First-principles data

[HSE03] Mo2S2SeTe (P3m1), -2% biaxial strain in the (0001) plane: calculated VBM–CBM gap = 0.95 eV
[HSE03] CuAlOSe (P4/nmm, no. 129), pressurized to 1 GPa: calculated VBM–CBM gap = 0.00 eV
[r²SCAN] SbNO (Cc, no. 9): calculated VBM–CBM gap = 1.72 eV
[HSE06+D3] C7H5As (Pc): calculated VBM–CBM gap = 3.26 eV
[r2SCAN+rVV10] Ti2As (Pnma, no. 62), cell parameters taken from Ti2P: calculated VBM–CBM gap = 0.00 eV
[HSE] CuAlF6 (P-3), -2.4% biaxial strain in the (0001) plane (remark: doubtful): calculated VBM–CBM gap = 3.54 eV
[HSEsol] Sc5In2N7 (C2/m), C2/m order with 33% unlike pairs: calculated VBM–CBM gap = 1.63 eV
[HSE] Ni2In3 (P-3m1, no. 164), uniaxial strain ∥ [0001]: -2.4%: calculated VBM–CBM gap = 0.00 eV
[r²SCAN] TiCoNi4Al8 (P2/m, no. 10): calculated VBM–CBM gap = 0.00 eV
[mBEEF] MgCdZn5O7 (R3m, no. 160) (remark: doubtful: the differences between the cells may be largely numerical noise or rounding): calculated VBM–CBM gap = 1.12 eV
[HSE] Mo2Co5Rh (Amm2, no. 38), biaxial ε_∥ = +1%, (010) plane: calculated VBM–CBM gap = 0.00 eV
[HSE] LiAgC2 (P-6m2, no. 187): calculated VBM–CBM gap = 2.44 eV